First-principles data

At the revPBE+D3(BJ) level, Sn₃GeSi₂N₈ (#6) (+1% equibiaxial strain in (100)) shows an effective mass of electrons of 0.23 m_e.
According to PBE, Al₃PAs₂ (#156) (+0.5% equibiaxial strain in (112̄0)) (remark: doubtful) has an effective mass of electrons of 0.33 m_e.
According to PBEsol, NaBiTiSnO₆ (#146) (-3% [112̄0] uniaxial strain, lateral dimensions fixed) has an effective mass of electrons of 0.70 m_e.
At the PBE level, MgZnSe₂ (#26) shows an effective mass of electrons of 0.15 m_e.
According to PBE, TlBiS2 (R-3m) has an effective mass of electrons of 0.17 m_e.
According to PBEsol, barium calcium tungstate (#87) (-3% equibiaxial strain in (110)) has an effective mass of electrons of 0.79 m_e.
At the PBE level, ferroelectric LiNbO3 (R3c) (remark: doubtful) shows an effective mass of electrons of 1.37 m_e.
At the PBE+D3(BJ) level, InGaSe₂ (#160) shows an effective mass of electrons of 0.08 m_e.